gas-phase ion-pair formation e⁻ + SiMe3(NH2) → SiMe2(NH2)⁺ + CH3⁻ + e⁻ / CCSD(T)//ωB97X-D3(BJ) (remark: not checked against measurements) / thermochemical threshold energy at 0 K: 9.55 eV
the gas-phase dissociative electron attachment e⁻ + Ru(EtCp)Me → Ru(EtCp) + CH3⁻ / B2GP-PLYP-D3(BJ)//ωB97X-D3(BJ) (remark: not checked against measurements) / thermochemical threshold energy at 0 K: 3.07 eV